Simulation summary

crystal, symmetry, case, theory, result
LaCaGe2, No. 38, -, r²SCAN, bulk modulus 60 GPa
ordered ZnSnSb1.5P0.5, No. 5, -, r²SCAN, energy of the cheapest swap of two unlike atoms 0.55 eV
Ti3Mg2O8, No. 186, magnesium self-interstitial (Mg_i), "the study of a defect (r2SCAN, against HSE06's band edges, with one trapped carrier's self-interaction removed)", "defect's formation energy in mid-gap, under the growth that favours it -2.19 eV; interstitial's formation energy in mid-gap, from its element -4.55 eV"
Na3CaMnN3, C2/m, -, r²SCAN, bulk modulus 34 GPa